First-principles data

hexagonal boron nitride, magnesium–carbon complex (Mg$_{B}$–C$_{B}$), at the measured lattice, charge -1, spin 1/2, about C1 symmetry, nucleus: B with 3 N at 1.40 to 1.49 Å, 2.46 Å from the atom with the most spin by DFT-HSE06 (remark: this charge is never the stable one; in a test radical the isotropic part was over 25% off the all-electron value) → isotropic hyperfine parameter a for ¹¹B 7.74 MHz, axial part b of the boron-11 hyperfine tensor (where A∥ = a + 2b) 7.57 MHz
4H-silicon carbide, germanium–boron complex (Ge$_{Si}$–B$_{Si}$), 4H polytype, charge 0, spin 1/2, on the hexagonal site of Si and the hexagonal site of Si, about C1 symmetry, nucleus: B with 3 C at 1.64 to 1.67 Å, part of the defect, 2.42 Å from the atom with the most spin by PBEsol on HSE06 geometries → isotropic hyperfine parameter a for ¹¹B 4.46 MHz, axial part b of the boron-11 hyperfine tensor (where A∥ = a + 2b) 1.53 MHz, boron-11 quadrupole coupling constant (QCC) 3.40 MHz, net unpaired spin inside the atomic Voronoi polyhedron 0.023 electrons
zinc-blende Si$_{0.5}$Ge$_{0.5}$ (space group F-43m), fluorine–boron complex (F$_{i}$–B$_{Ge}$), an ordered alloy, charge -1, spin 1/2, about Cs symmetry, nucleus: B with 4 Si at 2.02 to 2.09 Å, part of the defect, 4.92 Å from the atom with the most spin by DFT-HSE06 (remark: this charge is never the stable one; probably depends on the cell's size; in a test radical the isotropic part was over 25% off the all-electron value) → isotropic hyperfine parameter a for ¹¹B -0.11 MHz, axial part b of the boron-11 hyperfine tensor (where A∥ = a + 2b) 0.18 MHz
diamond (carbon), boron–aluminum complex (B$_{C}$–Al$_{C}$), charge +1, spin 1/2, about Cs symmetry, nucleus: B with 3 C at 1.53 Å and 1 Al at 1.92 Å, part of the defect, 3.13 Å from the atom with the most spin by r²SCAN on HSE06 geometries (remark: probably depends on the cell's size; in a test radical the isotropic part was over 25% off the all-electron value) → isotropic hyperfine parameter a for ¹¹B -2.25 MHz, axial part b of the boron-11 hyperfine tensor (where A∥ = a + 2b) 0.85 MHz
aluminum nitride (AlN), carbon–boron complex (C$_{N}$–B$_{Al}$), charge 0, spin 1/2, about C1 symmetry, nucleus: B with 1 C at 1.65 Å and 3 N at 1.66 to 1.69 Å, part of the defect, 1.65 Å from the atom with the most spin by DD-PBE0 on HSE06 geometries → isotropic hyperfine parameter a for ¹¹B -19.9 MHz, axial part b of the boron-11 hyperfine tensor (where A∥ = a + 2b) 1.35 MHz, boron-11 quadrupole coupling constant (QCC) -1.11 MHz, net unpaired spin inside the atomic Voronoi polyhedron -0.009 electrons
gallium arsenide (GaAs), vacancy–boron complex (V$_{Ga}$–B$_{Ga}$), charge -1, spin 1, about Cs symmetry, nucleus: B with 4 As at 2.12 to 2.16 Å, part of the defect, 2.12 Å from the atom with the most spin by DFT-HSE06 (remark: in a test radical the isotropic part was over 25% off the all-electron value) → isotropic hyperfine parameter a for ¹¹B -3.41 MHz, axial part b of the boron-11 hyperfine tensor (where A∥ = a + 2b) 0.63 MHz